DFT results

We ran r2SCAN meta-GGA on V4Mn3Ir in Pmmm and found that its elastic stiffness C44 is 60.4 GPa, its elastic stiffness C55 is 95.7 GPa and its elastic stiffness C66 is 94.1 GPa.
We ran r2SCAN+rVV10 on triclinic C26H36N2O4 in P-1, triclinic and found that its elastic stiffness C11 is 38.4 GPa, its elastic stiffness C12 is 9.5 GPa, its elastic stiffness C13 is 3.5 GPa, its elastic stiffness C22 is 26.4 GPa, its elastic stiffness C23 is 12.2 GPa and its elastic stiffness C33 is 16.0 GPa.
We ran r2SCAN meta-GGA on Sr2Al3Ge in Pmm2 and found that its elastic stiffness C11 is 122 GPa, its elastic stiffness C12 is 13.3 GPa, its elastic stiffness C13 is 33.6 GPa, its elastic stiffness C22 is 74.7 GPa, its elastic stiffness C23 is 12.7 GPa and its elastic stiffness C33 is 131 GPa.
When rhombohedral Pt8YCa3 in R3m, rhombohedral is calculated with r2SCAN meta-GGA, the elastic stiffness C11 is 250 GPa, the elastic stiffness C12 is 111 GPa, the elastic stiffness C13 is 102 GPa, the elastic stiffness C33 is 260 GPa, the elastic stiffness C44 is 59.4 GPa and the elastic stiffness C14 is -14.1 GPa.
When Cr4AsP3 in Pmm2 is calculated with r2SCAN meta-GGA, the elastic stiffness C44 is 122 GPa, the elastic stiffness C55 is 44.0 GPa and the elastic stiffness C66 is 123 GPa.
We ran r2SCAN+rVV10 on orthorhombic Sn3BaTe4 in Cmmm, orthorhombic and found that its elastic stiffness C44 is 10.0 GPa, its elastic stiffness C55 is 54.4 GPa and its elastic stiffness C66 is 10.2 GPa.
We ran r2SCAN meta-GGA on monoclinic LaP7 in P2_1/c, monoclinic and found that its elastic stiffness C44 is 41.9 GPa, its elastic stiffness C55 is 45.7 GPa, its elastic stiffness C66 is 43.0 GPa, its elastic stiffness C15 is 3.0 GPa, its elastic stiffness C25 is -5.3 GPa and its elastic stiffness C35 is 1.2 GPa.
When orthorhombic VTi2 in Cmmm, orthorhombic is calculated with r2SCAN meta-GGA, the elastic stiffness C44 is 62.7 GPa, the elastic stiffness C55 is 34.5 GPa and the elastic stiffness C66 is 32.8 GPa.